Simulation summary

When InSnTe (R-3m) is calculated with r2SCAN+rVV10, the volume is 36 A^3/atom. When BiSbTeSe2 (R3m) is calculated with r2SCAN+D3, the formation energy is -0.3 eV atom⁻¹. We ran DFT-r2SCAN on Li2Pt (P63/mmc) and found that its mass density is 8.64 g/cm3, its cohesive energy is 3.34 eV atom⁻¹ and its electronic density of states at the Fermi level N(E_F) is 0.123 per eV per atom. We ran DFT-PBE on CsMnTe2 (C2/c) and found that its volume is 40 A^3/atom. When GdTiGe (I4/mmm) is calculated with DFT-r2SCAN, the mass density is 7.15 g/cm3, the energy relative to competing phases is -71 meV/atom, the cohesive energy is 5.00 eV atom⁻¹ and the electronic density of states at the Fermi level N(E_F) is 0.32 per eV per atom. We ran DFT-HSE06 on Cs2AgBiF6 (Fm-3m) and found that its calculated energy band gap is 4.3 eV. We ran PBE+U on Fe4F13 (Cm) and found that its largest atom-resolved magnetic moment is 4.02 Bohr magnetons, its μ_0M_s is 0.05 T and its energy of the lowest non-ferromagnetic order relative to the ferromagnetic state is -133 meV per magnetic atom. We ran DFT-r2SCAN on Sr2IrVO6 (Fm-3m) and found that its volume is 12 A^3/atom. When Cs3NiO4 (I-42m) is calculated with r2SCAN+rVV10, the volume is 23 A^3/atom. We ran DFT-r2SCAN on Cu3Ru4O12 (P-1) and found that its volume is 11 A^3/atom. We ran DFT-PBE on V2OsB2 (P4/mbm) and found that its magnetic moment per atom is 0.0 μB per atom. We ran r2SCAN+rVV10 on KRh2PS (Pnma) and found that its magnetic moment per atom is 0.0 μB per atom. We ran DFT-r2SCAN on potassium chromite (Fd-3m) and found that its mass density is 4.31 g/cm3, its energy relative to competing phases is 168 meV/atom and its cohesive energy is 4.49 eV atom⁻¹. When TeSe2 (P-3m1) is calculated with HSE06 with spin-orbit coupling, the calculated energy band gap is 0.1 eV. When CaCu4MgO8 (I-4) is calculated with DFT-r2SCAN, the mass density is 5.18 g/cm3, the energy relative to competing phases is 14 meV/atom and the cohesive energy is 4.39 eV atom⁻¹. We ran DFT-PBE on potassium hexaiodorhenate (Fm-3m) and found that its magnetic moment per atom is 0.0 μB per atom.